Calculated properties

r²SCAN+rVV10 gives the (0 1 0) GaCd2AgSe2S2 surface (space group Cm, #8) (GaCd2AgSe2S2 termination above GaCd2AgSe2S2, from the bulk band edges) an electron affinity of 5.17 eV.
DFT (r2SCAN) predicts that the (2 2 1) IrMo2B2 surface (space group Pnnm, #58) (B termination above Mo2B) has an outer atoms move out from slab middle (B) of -0.08 Å.
r²SCAN+rVV10 gives CuBa4 (space group Cmce, #64) a layer thickness between outermost nuclei of 4.96 Å, a layer spacing in the crystal of 7.94 Å and a shortest contact between layers of 4.57 Å.
r²SCAN+rVV10 gives the (1 0 0) facet of K3AuO (potassium auride oxide) (space group Pm-3m, #221) (a half-occupied layer of KAu termination above K2O) a surface energy of 0.42 J/m2.
DFT (r2SCAN) predicts that the (1 0 0) cubic Heusler GaMnNi2 surface (a half-occupied layer of MnGa termination above 2 Ni) has a tensile surface stress averaged over directions of 3.3 N/m.
r²SCAN+rVV10 gives the (110) surface of K2PtBr4 (space group P4/mmm) (ending in half a plane of K over Br) a surface energy of 0.33 J/m2.
r²SCAN+rVV10 predicts that a randomly substituted solid solution of AgAl0.9In0.1Te2 (space group I-42d, #122) has a volume of 30.6 Å³/atom.
DFT (r2SCAN) gives the (1 0 1) Al2Mg9Sr surface (space group I4_1/amd, #141) (a half-occupied layer of Al termination above 2 Mg) a work function of 3.54 eV.
DFT (r2SCAN) gives the (1 0 1) ZrCuSiAs-type ZnLaAsO surface (As termination above ZnO, from the bulk band edges) an electron affinity of 3.72 eV.
hybrid DFT (HSE06) predicts that a carbon–vacancy defect pair (C_N–V_B) in h-boron nitride (space group P6_3/mmc, #194) (remark: C_N–v_B(+2) can rearrange into a lower defect; C_N–v_B can rearrange into a lower defect; v_B can rearrange into a lower defect) has a binding energy (positive if they attract) (Fermi level at the valence band's top) of 7.50 eV.
DFT (r2SCAN) gives the (1 1 0) CdLiCsP2O7 surface (space group Pmc2_1, #26) (2 Cs termination above O, from the bulk band edges) an ionization energy of 6.19 eV.
DFT (r2SCAN) predicts that an isolated Sr impurity in CoTiAs (space group Pnma, #62) (remark: it replaces Ti) has a heat of solution at saturation of 3.58 eV and a change of volume of 16.2 Å³ per solute atom.
r²SCAN with HSE06 band edges gives a strontium-on-silver substitution (Sr_Ag) in AgTmSe2 (space group P2_12_12_1, #19) (remark: 4f levels left out) a transition level above valence band (+1/0) of 2.01 eV and a transition level below conduction band (+1/0) of 0.04 eV.
DFT (r2SCAN) gives a randomly substituted solid solution of MgTaBiO6 (space group P4_2/mnm, #136) a mean nearest neighbour distances (Ta–O) of 1.99 Å and a mean nearest neighbour distances (Bi–O) of 2.10 Å.
r²SCAN+U predicts that the (010) surface of MnGa2TeO8 (space group Cmmm) (ending in 2 O over MnGa2TeO4) has a surface energy of 0.53 J/m2.
DFT (r2SCAN) predicts that SnPt2Gd (space group P6_3/mmc, #194) has a formation energy of -1.03 eV/atom.